DD-PBE0 on HSE06 geometries gives a complex of an interstitial hydrogen atom and a substitutional magnesium dopant (H_i–Mg_C) in cubic diamond (carbon) (charge +1, spin 1, about C3v symmetry, nucleus: C with 4 C at 1.50 to 1.60 Å and 1 Mg at 1.99 Å, 1.53 Å from the atom with the most spin, mean of 3 alike) an isotropic ¹³C hyperfine coupling constant of -5.88 MHz, a ¹³C anisotropic hyperfine parameter b (A∥ = a + 2b) of 1.10 MHz and a local spin population from Voronoi analysis of 0.005 electrons. DD-PBE0 on HSE06 geometries predicts that a complex of gallium replacing silicon and chlorine replacing carbon (GaSi–ClC) in 4H-silicon carbide (4H polytype, charge +1, spin 1/2, on the hexagonal site of C and the hexagonal site of Si, about Cs symmetry, nucleus: C with 4 Si at 1.83 to 1.91 Å, 1.83 Å from the atom with the most spin) has an isotropic ¹³C hyperfine coupling constant of 26.7 MHz, a ¹³C anisotropic hyperfine parameter b (A∥ = a + 2b) of 1.55 MHz and a local spin population from Voronoi analysis of 0.028 electrons.